First-principles data

r2SCAN+rVV10 predicts that cubic ZnGa₂O₄(110) grown on cubic La₂O₃(110) has an ideal work of separation of 1.44 J m⁻², a minimum atom–atom distance between film and substrate of 1.86 Å and an interfacial dipole shift of 2.34 eV.
r2SCAN+rVV10 gives C15 PrMg₂(100) grown on antifluorite Rh₂P(100) an ideal work of separation of 3.82 J m⁻², a minimum atom–atom distance between film and substrate of 2.55 Å and a contact potential of -1.55 eV.
r2SCAN+rVV10 predicts that Fm-3m Ag(111) on Pbca ZnAs(100) (remark: this method failed a lab check: work of separation) has an ideal work of separation of 1.16 J m⁻².
r2SCAN+rVV10 predicts that R-3m Sb2Te3(0001) on P43212 ZnP2(001) has an ideal work of separation of 0.361 J m⁻², a minimum atom–atom distance between film and substrate of 2.82 Å and an interfacial dipole shift of -0.200 eV.
r2SCAN+rVV10 gives orthorhombic NdRhO₃(100) grown on monoclinic BiVO₄(010) an ideal work of separation of 1.62 J m⁻², a minimum atom–atom distance between film and substrate of 2.05 Å and an interfacial dipole shift of -1.05 eV.
r2SCAN+rVV10 gives cubic ScAs(100) grown on fluorite-type HgF₂(100) (remark: this method failed a lab check: work of separation) an ideal work of separation of 2.94 J m⁻².
r2SCAN+rVV10 gives cubic BaZrO₃(100) grown on β-YSF(10-10) an ideal work of separation of 0.676 J m⁻², a minimum atom–atom distance between film and substrate of 2.11 Å and an interfacial dipole shift of -0.862 eV.
r2SCAN+rVV10 predicts that Rh(111) in contact with LaScO₃(001) (orthorhombic perovskite type) (remark: this method failed a lab check: a work of adhesion's change between two substrates) has an ideal work of separation of 1.67 J m⁻², a work of adhesion (capped at twice the metal surface energy) of 1.67 J m⁻² and a Young contact angle θ_Y of 112 degrees.
r2SCAN+rVV10 gives CrB-type TaB(111) grown on tetragonal NbP(103) an ideal work of separation of 3.39 J m⁻², a minimum atom–atom distance between film and substrate of 1.92 Å and a contact potential of -0.593 eV.
r2SCAN+rVV10 gives orthorhombic GeSe(100) grown on cubic CaF₂(111) an ideal work of separation of 0.279 J m⁻², a minimum atom–atom distance between film and substrate of 2.82 Å and an interfacial dipole shift of 0.0791 eV.
r2SCAN+rVV10 gives orthorhombic PtF₄(100) grown on trigonal HfS₂(0001) an ideal work of separation of 0.307 J m⁻², a minimum atom–atom distance between film and substrate of 2.74 Å and an interfacial dipole shift of 2.91 eV.
r2SCAN+rVV10 gives cubic SrO(100) grown on InSe(0001) (P6₃/mmc) an ideal work of separation of 0.342 J m⁻², a minimum atom–atom distance between film and substrate of 3.35 Å and an interfacial dipole shift of -0.553 eV.